Calculated properties

DFT (r2SCAN) run on chalcopyrite CaGeN₂, (110)-oriented surface finished: semilocal ionisation potential IP = E_vac − E_V = 4.52 eV, EA (semi-local DFT) = 1.20 eV